DFT results

Q: What does DFT (PBEsol) give for Cd2PCl (space group #160)?
A: The E_f is -0.35 eV atom⁻¹.

Q: What does DFT-LDA give for ZrPtS2Se2 (space group #164) (remark: doubtful: it includes the strain energy of another functional's geometry)?
A: The E_f is -1.03 eV atom⁻¹.

Task: estimate the PET-MAD-S 1.6 (machine-learned potential) result for Lu4IrCuZn2 (space group #166).
Answer: E_f -0.56 eV atom⁻¹

Q: What does DFT (PBEsol) give for L12 TaRh3 (space group #221)?
A: The E_f is -0.62 eV atom⁻¹.